Simulation summary

amorphous HfO2 with 6.7 OH/nm², HfCl4 adsorbed on a full inhibitor layer of 3-hexyne (bound by hexyne + H* → C6H11*; 2.5 per nm²), less one molecule per cell,, 1.19 nm² of surface per supercell by HSE06-D3(BJ)//r²SCAN+rVV10 (remark: not checked against measurements; one patch of a glass that a learned potential made) → ΔE_ads for the molecularly adsorbed state (negative = stable) -2.00 eV
amorphous SiO2 with 4.1 OH/nm², reaction O-H* + Ru(tmm)(CO)3 → O-Ru(CO)3(tmm·H)* (Ru(tmm)(CO)3 = tricarbonyl(trimethylenemethane)ruthenium) at a full inhibitor layer of 1,2,4-triazole (bound by triazole + OH* → C2H2N3* + H2O; 3.4 per nm²), less one molecule per cell,, 1.45 nm² of surface per supercell by r²SCAN+rVV10 (remark: not checked against measurements; one patch of a glass that a learned potential made; the slab has a lower form) → ETS − E(separated reactants) 0.88 eV, activation energy Ea referenced to the adsorbed state 1.54 eV, increase in TS energy caused by the inhibitor, relative to the uninhibited surface, each at its best site 0.71 eV, final-state energy with products adsorbed, relative to reactants at infinite separation -0.37 eV
Sc-doped polar orthorhombic (Pca2_1) HfO2 with Sc on 6.25% of cation sites, compensating vacancies on 1.56% and uncompensated vacancies on 1.56% of the O sites, fully relaxed Hf30Sc2O62 supercell, one special quasi-random structure by r²SCAN+rVV10 → effective CN of Sc 6.2, mean Sc bond length 2.134 Å, effective CN of Hf 6.6, mean Hf bond length 2.127 Å, effective CN of O 3.4, mean O bond length 2.126 Å
the aqueous cleavage of the Si-N bond of Si(NH2)F2-N(SiH3)2 (a cluster model of silicon nitride) by HF, 3 further explicit waters, etchant at 1 mol/L, associative path by LC-ωPBE-D3(BJ)/SMD//B3LYP-D4 (remark: this method missed its lab check; ωB97M-V's Si-N barriers are far below those from measured etch rates) → largest free energy barrier at 25 °C measured from the reactants or any preceding minimum 40.9 kJ/mol, decadic logarithm of the Eyring–Polanyi rate per bond in s⁻¹ at 25 °C with etchant at 1 mol dm⁻³ 5.6
a-InGaZnO4 (low density, 5.24 g/cc), O atom (bonded to 2 In and 1 Ga; 2.75 Å from the defect) at interstitial H (charge -1; as H on metal; nearest metals Zn at 1.6 Å, In at 2.0 Å, Ga at 2.9 Å, Ga at 3.1 Å and In at 3.3 Å) by r2SCAN meta-GGA (remark: such values missed their lab check; a learned potential made the glass; usually not the lowest form at this charge) → ¹⁷O quadrupole coupling C_Q (eQV_zz/h) 4.78 MHz, asymmetry parameter of the nuclear quadrupole interaction 0.18
loss of one Cl atom from adsorbed Al(C2H5)3Cl to the surface, forming Al(C2H5)3* and Cl*, on Al-terminated CuAl2(001) (θ phase) by RPBE//rev-vdW-DF2 (remark: the saddle is mainly another motion than the bond's breaking) → forward activation barrier from the adsorbed reactant 0.61 eV
amorphous In-Ga-Zn oxide (In:Ga:Zn = 1:2:1), Ga atom (bonded to 4 O; 3.94 Å from the defect) at interstitial H (charge -1; as H on metal; nearest metals Zn at 1.7 Å, In at 2.0 Å, In at 2.6 Å, Zn at 3.0 Å and Ga at 3.1 Å) by HSE06 on r²SCAN geometries (remark: such values missed their lab check; a learned potential made the glass; usually not the lowest form at this charge) → ⁷¹Ga C_Q -11.9 MHz
bixbyite indium sesquioxide, point defect H(O), +1 charge state, 1 × 10²⁰ defects per cm³, excluding phonon scattering by free carriers by PBEsol (partly with r²SCAN force constants) + T-matrix and Boltzmann transport (remark: the same calculation in r2SCAN missed its lab check on dopants that give free carriers; the defect's scattering is probably a little low; rough, as an atom is too loosely held to be harmonic) → κL at 200 K 14.9 W m-1 K-1, κL at 400 K 7.62 W m-1 K-1, κL at 600 K 5.37 W m-1 K-1